Q: What does DFT-PBEsol give for the band of the antisymmetric Hf-O stretch of O bonded to three Hf and Si (one mode per cell) at the reacting site after the step O-H* + SiH3(NSi2H6) → O-SiH3* + disilazane on hydroxylated monoclinic HfO₂(-111) with terminal and bridging OH densities of 2.3 and 2.3 nm⁻² respectively (cell area 1.3 nm²) (remark: such values missed their lab check in r2SCAN+rVV10; the product may have lower forms; less sure, as it couples to atoms that were held)?
A: The harmonic wavenumber is 475 cm-1.

Task: estimate the r²SCAN+rVV10 result for the band of the antisymmetric deformation of CH3 bonded to C (6 modes per cell) at the reacting site after the step O-H* + Hf(OEt)4 → O-Hf(OEt)3* + EtOH on α-cristobalite SiO₂(101) with a single-silanol density of 4.9 nm⁻² (cell area 1.6 nm²) (remark: such values missed their lab check in r2SCAN+rVV10; the product may have lower forms).
Answer: harmonic wavenumber (intensity-weighted mean) 1473 cm-1 and harmonic wavenumber with D in place of H 1059 cm-1